Computed values

Within PBE-D3(BJ), ATS-type AlPO4 at 310 K and 6 bar is found to have an energy relative to quartz of 10.2 kJ/mol per T. STF-type SiO2 (335 K, 8 bar) was studied in PBE-D3(BJ), where its energy relative to quartz equals 10.8 kJ/mol per T.